{"compound": "MgZnSi₂O₆", "space_group": "R3, no. 146", "method": "DFT (PBEsol)", "CBM effective mass [m0]": 0.38}